formula & symmetry & theory & result \\
\hline
HoNiIn & P-62m & r2SCAN & shortest Ni–In distance 2.65 Å; shortest Ho–Ni distance 2.91 Å \\
AgCuRuO$_4$ & Imma, #74 & r2SCAN+U & shortest Cu–O distance 1.97 Å; shortest Ru–O distance 1.97 Å; shortest Ag–O distance 2.22 Å \\
Sr$_3$Th$_2$ZrP$_6$ & C2/m, #12 & r2SCAN+rVV10 & shortest Zr–P distance 2.75 Å; shortest Th–P distance 2.89 Å; shortest Sr–P distance 3.05 Å \\
HfPdAu$_2$ & Pmmn, #59 & r2SCAN & nearest-neighbour spacing d(Au–Au) 2.82 Å; shortest Hf–Pd distance 2.83 Å \\
TlErGeBr$_6$ & P312, #149 & r2SCAN+rVV10 & shortest Er–Br distance 2.77 Å; shortest Ge–Br distance 2.79 Å; shortest Tl–Br distance 3.25 Å \\
NaUO2F2 & P21/c & r2SCAN+U & shortest U–O distance 2.11 Å; shortest U–F distance 2.18 Å; shortest Na–F distance 2.25 Å \\
K$_2$CmF$_7$ & C2/c, #15 & r2SCAN & d$_{NN}$(Cm–F) 2.14 Å; shortest K–F distance 2.65 Å \\
Y$_2$RuGa$_6$ & P$\bar{3}$m1, #164 & r2SCAN & shortest Ru–Ga distance 2.53 Å; shortest Y–Ga distance 3.04 Å \\
NbPd$_2$Zn$_3$ & P4/mmm, #123 & r2SCAN & shortest Pd–Zn distance 2.62 Å; shortest Nb–Zn distance 2.81 Å \\
SrPd$_2$Sb & R$\bar{3}$m, #166 & r2SCAN & shortest Pd–Sb distance 2.71 Å; shortest Sr–Pd distance 3.08 Å \\
Na$_3$Mg$_2$MoO$_6$ & C2/m, #12 & r2SCAN+U & shortest Mo–O distance 1.93 Å; shortest Mg–O distance 2.09 Å; shortest Na–O distance 2.33 Å \\
YBO$_3$ (yttrium orthoborate) & Ama2, #40 & r2SCAN & shortest B–O distance 1.37 Å; shortest Y–O distance 2.25 Å \\
CdAl2Te2Se2 & P1 & r2SCAN+rVV10 & shortest Al–Se distance 2.41 Å; shortest Al–Te distance 2.62 Å; shortest Cd–Se distance 2.67 Å \\
Ni$_2$CoFe$_3$(PO$_4$)$_6$ & R3, #146 & r2SCAN+U & shortest P–O distance 1.52 Å; shortest Co–O distance 1.90 Å; shortest Fe–O distance 1.90 Å; shortest Ni–O distance 2.11 Å \\
Ba$_2$RhAuN & P4/mmm, #123 & r2SCAN+rVV10 & shortest Rh–N distance 1.89 Å; shortest Ba–N distance 2.84 Å; shortest Ba–Au distance 3.41 Å \\
Ca2MgCu6 & P-3m1 & r2SCAN & nearest-neighbour spacing d(Cu–Cu) 2.44 Å; shortest Mg–Cu distance 2.70 Å; shortest Ca–Cu distance 3.04 Å \\
WFeP & Pnma, #62 & r2SCAN & shortest Fe–P distance 2.19 Å; shortest W–P distance 2.43 Å \\
Ba$_6$Ca$_3$Mg & P2$_1$/m, #11 & r2SCAN & shortest Ba–Mg distance 3.80 Å; shortest Ba–Ca distance 3.98 Å; nearest-neighbour spacing d(Ca–Ca) 4.14 Å \\
CaRh$_2$Ga$_2$ & P4/mbm, #127 & r2SCAN & shortest Rh–Ga distance 2.60 Å; nearest-neighbour spacing d(Ca–Ca) 2.92 Å \\
Na2Mn2TiSe6 & C2/m & r2SCAN & shortest Mn–Se distance 2.51 Å; shortest Ti–Se distance 2.53 Å; shortest Na–Se distance 2.93 Å \\
Sc$_5$In & Amm2, #38 & r2SCAN & shortest Sc–In distance 3.16 Å; nearest-neighbour spacing d(Sc–Sc) 3.17 Å \\
CoPt$_2$Zn & Cmmm, #65 & r2SCAN & shortest Co–Pt distance 2.65 Å; shortest Pt–Zn distance 2.65 Å \\
TlUBr$_4$ & C2/c, #15 & r2SCAN+U & shortest U–Br distance 3.03 Å; shortest Tl–Br distance 3.38 Å \\
LaGa4Am3O12 & Pm & r2SCAN & shortest Ga–O distance 1.97 Å; shortest Am–O distance 2.36 Å; shortest La–O distance 2.40 Å \\
SrCoTaO$_5$ & C2/c, #15 & r2SCAN+U & shortest Co–O distance 1.85 Å; shortest Ta–O distance 1.96 Å; shortest Sr–O distance 2.49 Å \\
C$_{28}$H$_{32}$ClCuN$_8$S$_4$ & I$\bar{4}$, #82 & r2SCAN+rVV10 & shortest N–H distance 1.01 Å; shortest H–C distance 1.08 Å; shortest N–C distance 1.33 Å; nearest-neighbour spacing d(C–C) 1.39 Å; shortest C–S distance 1.72 Å; shortest H–Cl distance 2.11 Å \\
TlBa$_2$PaO$_6$ & C2/m, #12 & r2SCAN & shortest Pa–O distance 2.16 Å; shortest Tl–O distance 2.27 Å; shortest Ba–O distance 2.69 Å \\
La$_4$Ga$_2$C & I4/mmm, #139 & r2SCAN & shortest La–C distance 2.56 Å; shortest La–Ga distance 3.02 Å \\
2H-niobium(IV) selenide & - & r2SCAN+rVV10 & shortest Nb–Se distance 2.61 Å \\
Sr$_2$Rh$_2$P & C2/c, #15 & r2SCAN & shortest Rh–P distance 2.34 Å; shortest Sr–Rh distance 3.07 Å \\
CsK2TaPo4 & I-42m & r2SCAN+rVV10 & shortest Ta–Po distance 2.71 Å; shortest K–Po distance 3.52 Å; shortest Cs–Po distance 3.79 Å \\
ScPd2Zn2 & C2/m & r2SCAN & shortest Pd–Zn distance 2.59 Å; shortest Sc–Pd distance 2.73 Å \\